Simulation summary

formula	system	theory	remark	result
MoOCl4* → MoCl4* + O* on Mo(110) precovered with 7.1 CH3/nm²	cell cross-section 1.12 nm^2	r²SCAN+rVV10//rev-vdW-DF2	the same calculation in rev-vdW-DF2 missed its lab check on clean surfaces' barriers; the barrier may be too high, as the path starts above the reactants' lowest state; the layer rearranges into a higher form than its reference, and a lower one may exist; any barrier to entering the layer is left out	energy of the transition state relative to the gas-phase reactant -2.84 eV
the reaction CH3CH2I* → C2H5* + I* on Ru(0001) precovered with 5.9 Cl per nm²	1.02 nm² cell	RPBE//rev-vdW-DF2	any barrier to entering the layer is left out	energy of the transition state relative to the gas-phase reactant 1.14 eV
SiH4* scission to SiH3* + H* on Si-terminated IrSi (011) (axis convention b < a < c) precovered by 5.7 F nm⁻²	cell cross-section 1.57 nm^2	rev-vdW-DF2	this method missed its lab check on clean surfaces' barriers; the layer has a lower arrangement that the search missed; the saddle has no imaginary mode on a rigid slab; the surface itself rearranges; the layer rearranges into a lower form than its reference	energy of the transition state relative to the gas-phase reactant -1.25 eV
reaction Ni(EtCp)2* → Ni(cyclo[C(CHCH3)CHCHCHCH])(EtCp)* + H* on Ni/Si-terminated NiSi(111) precovered with 5.2 Cl per nm²	cell cross-section 1.54 nm^2	RPBE//rev-vdW-DF2	the layer rearranges into a higher form than its reference, and a lower one may exist; the search may have missed a lower arrangement of the layer; any barrier to entering the layer is left out	energy of the transition state relative to the gas-phase reactant 1.48 eV
the reaction IrCp(CO)2* → Ir(CO)2* + (Cp)* on Ir(100)	-	RPBE//rev-vdW-DF2	it probably has a faster way to split	energy of the transition state relative to the gas-phase reactant -1.89 eV
SiH4(a) → SiH3(a) + H(a) on Si-terminated t-MoSi2(112) predosed to a coverage of 8.1 Cl atoms/nm²	cell cross-section 1.24 nm^2	rev-vdW-DF2	this method missed its lab check on clean surfaces' barriers; the layer has a lower arrangement that the search missed; the surface itself rearranges; the layer rearranges into a higher form than its reference, and a lower one may exist; may include a further rebuilding of the surface; a lower path, on which other bonds change too, may exist	energy of the transition state relative to the gas-phase reactant 0.98 eV; energy of the transition state less that on the clean surface, both relative to the gas 0.75 eV
the reaction SiH2I2* → SiHI2* + H* on Si-terminated CoSi2(111) precovered with 3.4 acac per nm²	1.49 nm² cell, acac: acetylacetonate	optB88-vdW//rev-vdW-DF2	the same calculation in rev-vdW-DF2 missed its lab check on clean surfaces' barriers; the layer has a lower arrangement that the search missed; the surface itself rearranges; counts from the reactant's rearranged layer; the top may be too high, as its layer is in a higher form than the reactant's	energy of the transition state relative to the gas-phase reactant 0.40 eV
dissociation of adsorbed N2H4 into 2 adsorbed NH2 on Rh(111) at a F precoverage of 11.9 nm⁻²	1.01 nm² cell	rev-vdW-DF2	this method missed its lab check on clean surfaces' barriers; any barrier to entering the layer is left out	energy of the transition state relative to the gas-phase reactant -1.10 eV